Computed values

## NbSe2Cl2 in P-1, nanosheet, 1L
HSE06+BSE results
binding energy of the lowest direct exciton: 1.186 eV
energy of the lowest bright exciton: 1.520 eV

## BaSr2V2O8 in R3m
HSE06+BSE results
binding energy of the lowest direct exciton: 2.016 eV
energy of the lowest bright exciton: 4.038 eV
refractive index at 589 nm with excitons: 1.981

## ordered MoS1.5Se0.5 in Pmc2_1, nanosheet, 1L
HSE06+BSE results
binding energy of the lowest direct exciton: 0.526 eV
energy of the lowest bright exciton: 1.710 eV

## BaO2 in Immm
HSE06+BSE results
binding energy of the lowest direct exciton: 1.651 eV
energy of the lowest bright exciton: 2.388 eV

## Mo2SSe2Te in Cm, nanosheet, 1L
HSE06+BSE results
binding energy of the lowest direct exciton: 0.497 eV
energy of the lowest bright exciton: 1.438 eV

## CaCdV2O7 in C2
HSE06+BSE results
binding energy of the lowest direct exciton: 1.792 eV
energy of the lowest bright exciton: 3.322 eV
refractive index at 589 nm with excitons: 2.063

## SnSSe in C2/m, nanosheet, 1L
HSE06+BSE results
binding energy of the lowest direct exciton: 0.705 eV

## CsAuSe3 (001) surface in C2/c, 3.5 Å thick
HSE06+BSE results
binding energy of the lowest direct exciton: 2.298 eV
energy of the lowest bright exciton: 1.056 eV

## Mg2TiO4 in P-1
HSE06+BSE results
binding energy of the lowest direct exciton: 1.029 eV
energy of the lowest bright exciton: 3.605 eV
refractive index at 589 nm with excitons: 2.124
measured: Mg2TiO4 (cubic, Fd-3m): refractive index 1.959 (at 589 nm)

## NaScP2O7 in C2
HSE06+BSE results
binding energy of the lowest direct exciton: 1.535 eV
energy of the lowest bright exciton: 5.554 eV
refractive index at 589 nm with excitons: 1.759

## TeP2O6Cl2 in P-3
HSE06+BSE results
binding energy of the lowest direct exciton: 1.156 eV
energy of the lowest bright exciton: 3.927 eV
refractive index at 589 nm with excitons: 1.921

## KLiTa2O6 in R3
HSE06+BSE results
binding energy of the lowest direct exciton: 0.607 eV
refractive index at 589 nm with excitons: 2.231